According to DFT (PBEsol), Pb4MgSe5 (C2/m) has a volume of 26.8 A^3/atom.
At the DFT (PBEsol) level, ScY5As3Te3 (Cm) shows a volume of 25.3 A^3/atom.
At the rSCAN level, CaBa3O4 (Pm-3m) shows a volume of 19.7 A^3/atom.
At the DFT (PBEsol) level, GaAl2Te3 (C2/m) shows a volume of 24.5 A^3/atom.
According to r2SCAN meta-GGA, ScY2LaO6 (Cm) has a volume of 13.9 A^3/atom.
According to DFT (PBEsol), Ga2PdPtZr2 (Amm2) has a volume of 16.7 A^3/atom.
At the HSE06 hybrid DFT level, HgAg2SiS4 (Pmn2_1) shows a volume of 22.6 A^3/atom.
According to r2SCAN meta-GGA, Cs4Pb3GeSb4 (Cm) has a volume of 42.0 A^3/atom.
At the r2SCAN meta-GGA level, Ca6Sc2N2Bi3Sb (C2) shows a volume of 25.0 A^3/atom.
At the MACE-MPA-0 (machine-learned potential) level, GaInAsSb (P3m1) shows a volume of 29.8 A^3/atom.
At the rev-vdW-DF2 level, In6GaAlN6As2 (Cm) shows a volume of 17.1 A^3/atom.
At the r2SCAN meta-GGA level, TaCu3SSe3 (R3m) shows a volume of 22.3 A^3/atom.
According to PET-MAD-S 1.6 (machine-learned potential), GaMg2Ag2Y2 (Cm) has a volume of 22.0 A^3/atom.
According to r2SCAN meta-GGA, CdGa2GeO6 (C2/c) has a volume of 12.8 A^3/atom.
According to DFT (PBEsol), Al2CuNi2Pt (P4mm) has a volume of 12.2 A^3/atom.
At the PET-OMat-S+D3(BJ) (machine-learned potential) level, MgMn2O8 (P-3m1) shows a volume of 14.1 A^3/atom.
According to MACE-MPA-0 (machine-learned potential), TaRhO4 (P2/c) has a volume of 11.5 A^3/atom.
According to r2SCAN meta-GGA, In4SiGeS10 (P1) has a volume of 28.0 A^3/atom.
According to r2SCAN meta-GGA, TiCo2Ge (Fm-3m) has a volume of 12.2 A^3/atom.
According to rev-vdW-DF2, PbCdS2 (C2/m) has a volume of 24.1 A^3/atom.
At the DFT (PBEsol) level, In4Ga4SeSTe6 (Pm) shows a volume of 25.2 A^3/atom.
At the DFT (PBEsol) level, Ag3Au2Mg2 (C2/m) shows a volume of 17.0 A^3/atom.
At the r2SCAN meta-GGA level, Mo4V5 (I4/mmm) shows a volume of 14.2 A^3/atom.
At the PET-OMat-S (machine-learned potential) level, CuGe3As4 (Pmn2_1) shows a volume of 23.7 A^3/atom.